DFT results

Q: What does DD-RSH-CAM give for interstitial N in rhombohedral LaAlO3 (space group R-3c) (remark: a lower state may be missing; the guest may have taken a host atom's site; a further charge may be stable; this method missed its lab check)?
A: The minimum stable charge state is -3 e.

Task: estimate the r2SCAN with HSE06 band edges result for the point defect Al_i in HfZrO4 (space group P-1) (an ordered alloy) (remark: a lower state may be missing; a further charge may be stable).
Answer: minimum stable charge state -1 e

Q: What does r2SCAN with HSE06 band edges give for the point defect Ti_Zn in inverse spinel Zn2SnO4 (space group P4_122) (on the 4a site with 6 O neighbours at a mean 2.13 Å) (remark: a lower state may be missing; a further charge may be stable; this method missed its lab check)?
A: The minimum stable charge state is 0.00 e.

Task: estimate the r2SCAN with HSE06 band edges result for the point defect Ir_Y in yttrium aluminum garnet (Y3Al5O12).
Answer: minimum stable charge state -2 e

Task: estimate the r2SCAN+rVV10 with HSE06 band edges result for Au on Sb's site in orthorhombic Sb2Se3 (space group Pnma) (on the 4c site with 6 Se neighbours at a mean 2.95 Å) (remark: a further charge may be stable).
Answer: minimum stable charge state -2 e

Q: What does r2SCAN+rVV10 with HSE06 band edges give for interstitial W in cristobalite-like GeSe2 (space group I-42d) (remark: a lower state may be missing; a charge may not be stable; a further charge may be stable)?
A: The minimum stable charge state is -4 e.

Q: What does DD-RSH-CAM give for the point defect Pd_In in InAl3As4 (space group P-43m) (an ordered alloy) (remark: a charge may not be stable)?
A: The minimum stable charge state is -3 e.

Q: What does HSE06 give for the point defect C_i in 3R-MoS2 (remark: a lower state may be missing; a charge may not be stable; this method missed its lab check)?
A: The minimum stable charge state is -2 e.

Task: estimate the HSE06 result for the point defect O_i in Al8SbAs7 (space group F-43m) (an ordered alloy) (remark: a lower state may be missing; a further charge may be stable; this method missed its lab check).
Answer: minimum stable charge state -2 e

Q: What does r2SCAN with HSE06 band edges give for the point defect Pd_i in MgZn7Se8 (space group F-43m) (an ordered alloy) (remark: a lower state may be missing; a further charge may be stable)?
A: The minimum stable charge state is 0.00 e.

Task: estimate the r2SCAN+rVV10 with HSE06 band edges result for the point defect La_Mo in 2H-MoTe2 (space group P6_3/mmc) (remark: a charge may not be stable; this method missed its lab check).
Answer: minimum stable charge state -3 e

Task: estimate the HSE06 result for Bi on Al's site in α-AlF3 (space group R-3c).
Answer: minimum stable charge state -2 e

Q: What does HSE06 give for the point defect Nb_Mg in MgZnSe2 (space group P-4m2) (an ordered alloy)?
A: The minimum stable charge state is 0.00 e.

Q: What does DD-RSH-CAM give for Zr on Zn's site in Zn4SeS3 (space group P-43m) (an ordered alloy) (remark: a charge may not be stable)?
A: The minimum stable charge state is -1 e.

Q: What does HSE06 give for a platinum-for-dysprosium substitution in C-type Dy2O3 (24d site, 6-fold O coordination, mean distance 2.28 Å) (remark: a further charge may be stable)?
A: The minimum stable charge state is -3 e.

Task: estimate the DD-RSH-CAM result for the point defect Ni_Si in HfSiO4 (space group I4_1/amd) (remark: this method missed its lab check).
Answer: minimum stable charge state -2 e

Q: What does HSE06 give for Pt on Ta's site in Aurivillius-phase SrBi2Ta2O9 (space group Cmc21) (remark: a lower state may be missing)?
A: The minimum stable charge state is -3 e.

Task: estimate the r2SCAN with HSE06 band edges result for the point defect Au_i in ScAl7N8 (space group Cm) (an ordered alloy) (remark: a lower state may be missing; a charge may not be stable; a further charge may be stable).
Answer: minimum stable charge state -2 e

Task: estimate the HSE06 result for the point defect W_In in InAl3P4 (space group P-43m) (an ordered alloy).
Answer: minimum stable charge state -1 e

Q: What does HSE06 give for the point defect P_Sb in stibnite Sb2S3 (space group Pnma) (on the 4c site with 6 S neighbours at a mean 2.84 Å) (remark: a lower state may be missing; a charge may not be stable)?
A: The minimum stable charge state is -2 e.

Q: What does r2SCAN+rVV10 with HSE06 band edges give for interstitial P in Ge4SeS3 (space group P-1) (an ordered alloy) (remark: a lower state may be missing; a further charge may be stable)?
A: The minimum stable charge state is -1 e.

Task: estimate the HSE06 result for a vanadium-for-Mg substitution in MgAl2O4 spinel (space group Fd-3m) (remark: a charge may not be stable; this method missed its lab check).
Answer: minimum stable charge state -1 e

Task: estimate the r2SCAN with HSE06 band edges result for Si on Pb's site in PbZrO3 (space group Pbam) (on the 4g site with 4 O neighbours at a mean 2.50 Å) (remark: a charge may not be stable; a lower state may be missing; the carriers may be the host's own).
Answer: minimum stable charge state -2 e

Q: What does HSE06 give for the point defect C_Zn in MgZn3Se4 (space group P-43m) (an ordered alloy) (remark: a charge may not be stable; a further charge may be stable)?
A: The minimum stable charge state is -3 e.